Ni2OCl2 (space group I41/amd)
functional: DFT (PBEsol)
formation energy: -0.66 eV per atom

Cu3Mo13 (space group Amm2)
functional: MACE-MPA-0 (machine-learned potential)
formation energy: 0.17 eV per atom

In3BSb4 (space group Amm2)
functional: MACE-MPA-0 (machine-learned potential)
formation energy: 0.14 eV per atom

NaAg2AlBr6 (space group Fm-3m)
functional: PBEsol+D3(BJ)
remark: doubtful: it includes the strain energy of another functional's geometry
formation energy: -0.76 eV per atom

In3SiN (space group Cmcm)
functional: MACE-MPA-0 (machine-learned potential)
formation energy: 0.39 eV per atom

HfZr2CrC4 (space group P1), P1 order
functional: MACE-MPA-0 (machine-learned potential)
formation energy: -0.55 eV per atom

intermetallic NbPt2 (space group Immm)
functional: LDA+SOC
remark: doubtful: it includes the strain energy of another functional's geometry
formation energy: -0.68 eV per atom

ZnSnN2 (zinc tin nitride) (space group R3m), initial symmetry R3m
functional: SevenNet-0+D3(BJ) (machine-learned potential)
formation energy: -0.01 eV per atom

rhombohedral BaTiO3
functional: SevenNet-l3i5 (machine-learned potential)
formation energy: -3.09 eV per atom
measured: BaTiO3 (α): formation enthalpy -1651.8 kJ/mol (298 K)

intermetallic TaRu7 (space group Fm-3m)
functional: DFT (PBEsol)
formation energy: -0.02 eV per atom

CaHfN2 (space group P4/nmm)
functional: MACE-MPA-0 (machine-learned potential)
formation energy: -1.48 eV per atom

VNb2S3Se3 (space group P3m1)
functional: DFT-LDA
remark: doubtful: it includes the strain energy of another functional's geometry
formation energy: -0.96 eV per atom

Zr3Pd4Si4 (zirconium palladium silicide) (space group Immm)
functional: hybrid DFT (HSE06)
formation energy: -1.05 eV per atom

TiVNbN3 (titanium vanadium niobium nitride) (space group P3m1)
functional: DFT-LDA
formation energy: -1.67 eV per atom

Zr3S4Te2 (space group C2/m)
functional: HSE06+D3(BJ)
formation energy: -1.56 eV per atom

intermetallic La4Au3Zn (space group Pmm2)
functional: vdW-DF2
formation energy: -0.84 eV per atom

C16H4F6P2O2 (space group P-1)
functional: rVV10
formation energy: -0.44 eV per atom

intermetallic RhCo6Pt (space group P-6m2)
functional: vdW-DF2
formation energy: -0.03 eV per atom

Ga2Al2BAs5 (space group P1), P1 ordering, 63% unlike pairs
functional: DFT (r2SCAN)
formation energy: -0.36 eV per atom

intermetallic Ba2Ga7Sn (space group P-4m2)
functional: DFT-LDA
remark: doubtful: it includes the strain energy of another functional's geometry
formation energy: -0.50 eV per atom

Mg2In2O5 (space group P63/mmc)
functional: hybrid DFT (HSE06)
remark: doubtful: it includes the strain energy of another functional's geometry
formation energy: -2.08 eV per atom

intermetallic Ag10Au2In3Bi (space group Pmmm)
functional: hybrid DFT (HSE06)
remark: doubtful: it includes the strain energy of another functional's geometry
formation energy: -0.06 eV per atom

Cd3STe2 (space group P1)
functional: PET-OMat-S (machine-learned potential)
formation energy: -0.40 eV per atom

Hf2Nb3WN6 (hafnium niobium tungsten nitride) (space group Amm2)
functional: DFT (r2SCAN)
formation energy: -1.27 eV per atom

Gd4BiSbO4 (space group P4/mmm)
functional: MACE-MPA-0 (machine-learned potential)
formation energy: -2.76 eV per atom

Sr2NiO2Br2 (space group I4/mmm), spins ferromagnetic
functional: r2SCAN+D3(BJ)
remark: doubtful: it includes the strain energy of another functional's geometry
formation energy: -2.33 eV per atom

WTiSi2C4 (space group P3m1), P3m1 ordering, 10% unlike pairs
functional: DFT-LDA
remark: doubtful: it includes the strain energy of another functional's geometry
formation energy: 0.05 eV per atom

Ba4HfSn2RuO12 (space group R-3m)
functional: DFT (PBEsol)
formation energy: -2.49 eV per atom

CrMnF6 (chromium manganese fluoride) (space group R-3)
functional: r2SCAN+rVV10
formation energy: -2.95 eV per atom

Pb3Nb2HfO9 (space group P-3m1)
functional: r2SCAN+rVV10
formation energy: -2.40 eV per atom

Cu4Hg2SiGeS8 (space group Amm2)
functional: LAK
remark: doubtful: it includes the strain energy of another functional's geometry
formation energy: -0.45 eV per atom

intermetallic TiNb3Co7Ni (space group R3m)
functional: PET-OMat-S (machine-learned potential)
formation energy: -0.20 eV per atom